r2SCAN+rVV10 gives TiWSe4 [P2/m, No. 10] a B0 of 43 GPa.

DFT (LDA) predicts that NbRuCoAl [Pmmm, No. 47] has a B0 of 235 GPa.

PET-OMat-S (machine-learned potential) gives Al2Si2O7 [Fd-3m] a B0 of 254 GPa.

MACE-MPA-0 (machine-learned potential) gives In5GaP3As3 [Cm, No. 8] a B0 of 62 GPa.

BLYP predicts that Ca3PBrCl2 [P4/mmm, No. 123] has a B0 of 36 GPa.

MACE-MPA-0 (machine-learned potential) predicts that MgZrPt4Ga2 [Amm2] has a B0 of 141 GPa.

MACE-MPA-0 (machine-learned potential) predicts that Cd2Ge3O8 [C2/m, No. 12] has a B0 of 137 GPa.

GFN1-xTB (tight binding) predicts that ScB4As5 [I-4, No. 82] has a B0 of 144 GPa.

DFT-PBEsol predicts that ditantalum silicide (Ta2Si) [I4/mmm, No. 139] has a B0 of 208 GPa.

DFT (r2SCAN) predicts that Mg3S2Se [R3m, No. 160] has a B0 of 56 GPa.

DFT-PBEsol predicts that Mg3Al2P4 [C2/c] has a B0 of 60 GPa.

PET-OMat-S (machine-learned potential) gives V5Mo4 [P-3m1, No. 164] (on the lattice of Nb5Mo4) a B0 of 91 GPa.

DFT (r2SCAN) gives Ag2CdSiS4 [I-42m] a B0 of 64 GPa.

PET-OMAD-S (machine-learned potential) predicts that Mg4ZnSeTe4 [I-4m2, No. 119] (on the lattice of Cd4ZnSeTe4) has a B0 of 35 GPa.

DFT (r2SCAN) predicts that FeIn3 [P42/mnm] (remark: doubtful: a missing or small moment may come from starting with too little spin, or none) has a B0 of 86 GPa.

SevenNet-l3i5 (machine-learned potential) predicts that Rh3Pt2Ni [P3m1, No. 156] (remark: not the ground state) has a B0 of 242 GPa.